crystal & space group & case & functional & remark & result \\
\hline
beta-Ga2O3 & - & oxygen–zirconium complex (O_i–Zr_Ga), charge 0, spin 1/2, on the Ga site with 6 O at a mean 2.00 Å, about C1 symmetry, nucleus: O with 2 Ga at 1.86 to 1.92 Å, 1 O at 2.05 Å and 1 Zr at 2.06 Å, 2.05 Å from the atom with the most spin & r2SCAN on HSE06 geometries & this charge is never the stable one & quadrupole coupling eQVzz/h of ¹⁷O -2.37 MHz; net spin on the atom (in its Voronoi cell) 0.263 electrons \\
Cl loss from SiHCl3* to give SiHCl2* and Cl* on the Si-terminated (110) facet of Mo3Si already carrying 8.9 Si adatoms per nm² & - & slab cell with a surface area of 1.35 nm² & optB88-vdW//rev-vdW-DF2 & the same calculation in rev-vdW-DF2 missed its lab check on clean surfaces' barriers; it binds differently on the clean surface; the clean surface's value is doubtful & energy of the transition state less that on the clean surface, both relative to the gas 0.69 eV \\
amorphous InGaZnO_x (In/Ga/Zn molar ratio 1/3/2) & - & O atom (bonded to 1 In, 1 Ga and 1 Zn at 1.83 to 2.20 Å), quenched structure 8, no defects & HSE06 on r2SCAN geometries & such values missed their lab check; a learned potential made the glass & quadrupole coupling C_Q of ¹⁷O 5.00 MHz \\
CF4 on clean GaAs(110) & - & non-dissociative adsorption, θ = 0.74 nm⁻² & r2SCAN+rVV10 & - & deformation energy of the surface 0.00 eV; deformation energy of the adsorbate 0.00 eV; interaction energy of the deformed adsorbate and surface -0.23 eV; nonlocal dispersion term of the adsorption energy -0.16 eV; zero-point energy change on adsorption 0.01 eV; highest harmonic wavenumber of the adsorbate 1250 cm-1 \\
Si2H6 on OH/H-terminated Ge(100)-(2×1), one of each per dimer, with the OH groups all on one side of the dimer row & - & non-dissociative adsorption, θ = 0.78 nm⁻² & r2SCAN+rVV10 & at best metastable, as a reacted form is lower in r2SCAN+rVV10 & deformation energy of the surface 0.07 eV; deformation energy of the adsorbate 0.07 eV; interaction energy of the deformed adsorbate and surface -0.61 eV; nonlocal dispersion term of the adsorption energy -0.28 eV \\
amorphous In-Zn mixed oxide with a molar In-to-Zn ratio of 1:5 & - & O atom (bonded to 1 In and 3 Zn; 3.05 Å from the defect) at interstitial H (charge -1; as a hydroxyl; nearest metals Zn at 2.4 Å, Zn at 2.4 Å, Zn at 2.6 Å, Zn at 2.8 Å and In at 2.9 Å) & LAK on r2SCAN geometries & such values missed their lab check; a learned potential made the glass; it may ionize in a larger cell; metals trap two of the electrons, and in HSE06 such forms are almost never as stable as charge +1 & quadrupole coupling C_Q of ¹⁷O -3.32 MHz \\
paraguanajuatite (Bi2Se3) & - & substitutional zinc on the bismuth site (Zn_Bi), best-case growth conditions for incorporation, μ_Zn = -1.66 eV and μ_Bi = -1.09 eV with the elemental standard states as zero & r2SCAN+rVV10 with HSE06 band edges & not checked against measurements & formation energy with Fermi level at valence band top (charge +1) 1.36 eV; formation energy with Fermi level at valence band top (charge -1) 1.03 eV; formation energy with Fermi level in mid gap 0.63 eV \\
orthorhombic germanium selenide & - & Gd-on-Ge substitution & HSE06 & a further charge may be stable; this method missed its lab check & highest stable charge 1 e; lowest stable charge 0.00 e \\
amorphous InGaZnO_x (In/Ga/Zn molar ratio 2/1/3) & - & O atom (bonded to 1 In, 1 Ga and 2 Zn; 2.77 Å from the defect) at interstitial H (charge -1; as H on metal; nearest metals In at 1.9 Å, In at 2.5 Å, In at 2.5 Å, Zn at 2.5 Å and Ga at 2.7 Å) & LAK on r2SCAN geometries & such values missed their lab check; a learned potential made the glass; usually not the lowest form at this charge & quadrupole coupling C_Q of ¹⁷O 3.12 MHz \\
clean Si(001)-2×1 at an in-plane strain of +1.5% & - & reaction SiH2Cl2(g) → SiHCl2* + H* (dissociative adsorption) at the two atoms of one dimer (bare Si and bare Si), in-plane supercell area 2.44 nm² & transition-state theory on HSE06-D3(BJ)//r2SCAN+rVV10 & r2SCAN+rVV10 missed its lab check on barriers & log10 of the rate constant of crossing the barrier in s⁻¹ (from the adsorbed state, 400 °C) 9.7; log10 of the rate constant of crossing the barrier in s⁻¹ (from the adsorbed state, 600 °C) 10.2 \\
α-cristobalite SiO2(101) with 4.9 single silanols per nm² & - & band of the O-H stretch of hydrogen-bonded OH bonded to Si (one mode per cell) at the reacting site after the step O-HfI3* + H2S → O-HfI2(SH)* + HI (earlier: HfI4 binds at O-H and loses I as HI), 1.6 nm² cell & rev-vdW-DF2 & the product may have lower forms & mean length of the stretching bonds 0.992 Å \\
Ti & P63/mmc, hexagonal & isolated 0.51 nm thick (10-10) slab, 4 atomic layers thick, both Ti surface layers 0.85 Å above the subsurface layer as cut, current in the [0001] direction at 300 K & PBEsol on rescaled r2SCAN geometries & not checked against measurements; a lower magnetic state may have been missed; functionals differ widely on its moments & ballistic conductance per width 6.27 G₀/nm; ballistic conductance per cross-sectional area 0.966 ×10¹⁵ S/m²; ratio to the bulk's ballistic conductance per area 1.31; ratio to the bulk's conductivity (at the same constant relaxation time) 0.925; share of the ballistic conductance in the majority spin channel 44 % \\
BF3/β-Si3N4(0001) adsorption system, bare surface & - & non-dissociative adsorption, θ = 0.67 nm⁻² & r2SCAN+rVV10 & the surface is metastable, as it has a lower form; at best metastable, as a reacted form is lower in r2SCAN+rVV10 & deformation energy of the surface 0.00 eV; deformation energy of the adsorbate 0.01 eV; interaction energy of the deformed adsorbate and surface -0.43 eV; nonlocal dispersion term of the adsorption energy -0.17 eV; zero-point energy change on adsorption 0.02 eV; highest harmonic wavenumber of the adsorbate 1432 cm-1 \\
Zn2SnO4 (P4122) with Si on 12.5% of the Sn sites (1.5×10²¹ cm⁻³) & - & periodic array of neutral dopants, at the undoped r2SCAN lattice, no spin-orbit coupling & HSE06 on r2SCAN geometries & not checked against measurements & dopant scattering potential for electrons (rms matrix element times cell volume, between states 0.81 Å⁻¹ apart and 1.69 eV from the band edge) 44 eV Å³ \\
Re cluster with 5 atoms on Mo(110) & - & most stable configuration found, no reaction with the surface & r2SCAN+rVV10 & this method missed its lab check & binding energy per atom against isolated adatoms (positive if bound) 0.37 eV; energy to detach one atom as an isolated adatom 0.47 eV; energy per atom relative to the bulk metal 1.08 eV; binding energy per atom against free atoms (positive if bound) 6.88 eV; energy to split into adsorbed clusters of 3 and 2 atoms 1.12 eV \\
WCl5 on unpassivated, bare Ni(111) & - & non-dissociative adsorption, θ = 1.20 nm⁻² & r2SCAN+rVV10 & this method missed its lab check & adsorption energy (negative if bound) -4.11 eV \\